formula & system & functional & remark & E_act (adsorbed reactants → TS) [eV] & energy of the transition state with respect to the infinitely separated reactants [eV] & reverse barrier height measured from the adsorbed product state [eV] \\
\hline
α-SiO₂ (cristobalite) (101) functionalized with 4.9 NH₂ groups per nm² & etch step (*O)Si(OH)3 + H2O(g) → *OH + Si(OH)4(g) (H2O breaking the last Si-O back bond; once the site has reacted with 2 H2O), periodic slab with a lateral area of 1.63 nm² & rev-vdW-DF2//r2SCAN+rVV10 & r2SCAN+rVV10 missed its lab check on barriers; a lower path may exist; the surface is metastable, as it has a lower form & 1.65 & 1.00 & 1.65 \\